Simulation summary

We ran DD-RSH-CAM on substitutional Na on the Mg site (NaMg) in cubic ordered Mg0.25Zn0.75Se [#215] (atomically ordered alloy) (remark: not converged with the cell's size; a lower state may be missing; a charge may not be stable; this method missed its lab check) and found that its transition level above valence band (+1/0) is 0.54 eV, its transition level below conduction band (+1/0) is 2.83 eV, its transition level above valence band (0/-1) is 0.56 eV and its transition level below conduction band (0/-1) is 2.81 eV.
We ran LAK ΔSCF on r²SCAN geometries on an In atom (neighbours O at 2.08, 2.13, 2.18 and 2.24 Å; H at 1.80 Å; nearest metal Zn at 3.10 Å; 1.8 Å from the defect) at two interstitial H from a split H2 (charge 0; as one H on metal and a hydroxyl; the metals nearest to either H are In at 1.8 Å, Zn at 2.3 Å, In at 2.6 Å, In at 2.8 Å and In at 3.2 Å) in amorphous In-Zn oxide (In:Zn = 5:1) (remark: not checked against measurements; a learned potential made the glass) and found that its core-level In 3d binding-energy shift (relative to its element's mean in the defect-free film) is -0.49 eV.
When aqueous Mo-O scission with HF2⁻ as the etching species (MoO2(OH)-OMoO2OH cluster for MoO3) (1 further explicit water, etchant at 1 M, pathway in which the metal is attacked first by the new group) is calculated with ωB97M-V/SMD//B3LYP-D4 (remark: this method missed its lab check; the change with temperature is unreliable; the metal has fewer neighbors than in many solids, so may react far more easily than its film; the metal may hold too few waters; with so few waters the barrier may be far off; ωB97M-V's barriers on metals are below measured ones; forms with a further bridge, which can be much lower, were left out), the Gibbs energy barrier at 80 °C (largest rise from the reactants or any minimum reached first) is 33.5 kJ/mol and the log10 of the Eyring rate per bond in s⁻¹ (80 °C, 1 mol/L of etchant) is 7.9.
We ran RPBE//r²SCAN+rVV10 on the reaction O-Al(OiPr)2* + H2O → O-Al(OH)(OiPr)* + iPrOH (co-reactant's ligand exchange; following O-H* + Al(OiPr)3 → O-Al(OiPr)2* + iPrOH; the grafted Al is bonded to one O and one OH of the surface) on (101) surface of α-cristobalite SiO2 with 4.9 Q³ silanols per nm² (1.63 nm² surface cell) (remark: not checked against measurements) and found that its adsorption energy before reaction (negative if bound) is -0.60 eV, its reaction energy (from the separated reactants to the separated products) is 0.67 eV, its reaction energy (from the separated reactants to the separated products, at the best site found) is -0.24 eV, its reaction energy (from the separated reactants to the adsorbed products, before desorption) is -0.54 eV and its desorption energy of the gaseous product is 1.20 eV.
When wz-AlN:Ca,Ti with 8.33% Ca and 8.33% Ti as percentages of all cation sites ((0001)-oriented film at +3% epitaxial strain, biaxial, one Al40Ca4Ti4N48 special quasirandom structure, uniform switching through the hexagonal layered (h-BN-type) phase) is calculated with DFT-LDA (remark: the same calculation in r2SCAN+rVV10 missed its lab check; real films switch at far lower fields), the intrinsic coercive field from the path's steepest slope (forward) is 15.3 MV/cm and the intrinsic coercive field from the path's steepest slope (backward) is 14.0 MV/cm.
When a surface F atom (bonded to Hf; 0.5 Å below the adsorbate-free surface's top heavy atom) beside intact adsorbed HNMe2 on surface-fluorinated (-111)-oriented monoclinic HfO2 (fluorine areal density 18.3 nm⁻²) (θ = 0.76 nm⁻²) is calculated with r²SCAN+rVV10 (remark: the surface is metastable, as it has a lower form; a bond of the surface opens), the bond length F-Hf is 1.91 Å.
We ran binary-encounter-Bethe (BEB) theory on G0W0 levels//ωB97X-D3(BJ) on gaseous Mo(iPrCp)2 (name: bis(isopropylcyclopentadienyl)molybdenum) (remark: not checked against measurements) and found that its total electron-impact ionization cross section at 8 eV is 1.11 Å², its total electron-impact ionization cross section at 10 eV is 3.20 Å², its total electron-impact ionization cross section at 12 eV is 5.64 Å², its total electron-impact ionization cross section at 15 eV is 11.4 Å², its total electron-impact ionization cross section at 20 eV is 22.2 Å² and its total electron-impact ionization cross section at 30 eV is 37.1 Å².
We ran RPBE-D3//r²SCAN+rVV10 on SiMe3Cl adsorbed on bare rutile GeO2(110) (molecular adsorbate, areal density 0.93 nm⁻²) (remark: not checked against measurements; depends on the slab's thickness; at best metastable, as a reacted form is lower in r2SCAN+rVV10) and found that its adsorption energy (negative if bound) is -0.74 eV.
When Hf on Zr's site next to N on O's site in monoclinic ZrO2 [P21/c] (charge 0, spin 1/2, on the O site with 3 Zr at a mean 2.09 Å, about C1 symmetry, nucleus: N with 1 Hf at 2.11 Å and 2 Zr at 2.12 to 2.20 Å, part of the defect and with the most spin) is calculated with DD-PBE0 on HSE06 geometries (remark: this charge is never the stable one), the isotropic ¹⁴N hyperfine coupling a is 15.0 MHz, the axial ¹⁴N hyperfine coupling b (A∥ = a + 2b) is 35.8 MHz, the quadrupole coupling eQVzz/h of ¹⁴N is 6.57 MHz and the net spin on the atom (in its Voronoi cell) is 0.841 electrons.
We ran harmonic transition-state theory on r²SCAN+rVV10//rev-vdW-DF2 on the reaction SiF* → F* + Si* on Si-terminated tetragonal WSi2(112) precovered with 12.1 O per nm² (1.24 nm² cell) (remark: the same calculation in rev-vdW-DF2 missed its lab check on clean surfaces' barriers; the surface itself rearranges; the layer rearranges into a higher form than its reference, and a lower one may exist; an adsorbed state may be short-lived; may include a further rebuilding of the surface) and found that its log10 of the forward rate constant in s⁻¹ (200 °C) is 6.1, its log10 of the forward rate constant in s⁻¹ (300 °C) is 7.2 and its log10 of the forward rate constant in s⁻¹ (400 °C) is 8.0.
When B on N's site next to interstitial H in h-BN [P63/mmc] (at the measured lattice, charge 0, Cs symmetry, atom: the defect's H, with 2 B as neighbours) is calculated with r2SCAN meta-GGA, the on-site force constant (stiffest axis, with all other atoms held) is 19.0 eV/Å², the on-site force constant (middle axis, with all other atoms held) is 7.30 eV/Å², the on-site force constant (softest axis, with all other atoms held) is 2.11 eV/Å² and the harmonic zero-point energy with H less that with D is 78 meV.
When the aqueous cleavage of the Si-N bond of Si(NH2)2-NH in the ring Si(NH2)2NH(SiH2NH) (a cluster model of silicon nitride) by water (helped by H3PO4) (3 further explicit waters, etchant at 1 mol/L, associative path) is calculated with ωB97M-V/SMD//B3LYP-D4 (remark: this method missed its lab check; the change with temperature is unreliable; ωB97M-V's Si-N barriers are far below those from measured etch rates), the Gibbs energy barrier at 80 °C (largest rise from the reactants or any minimum reached first) is 19.2 kJ/mol, the log10 of the Eyring rate per bond in s⁻¹ (80 °C, 1 mol/L of etchant) is 10.0, the Gibbs energy barrier at 160 °C (largest rise from the reactants or any minimum reached first) is 35.8 kJ/mol and the log10 of the Eyring rate per bond in s⁻¹ (160 °C, 1 mol/L of etchant) is 8.6.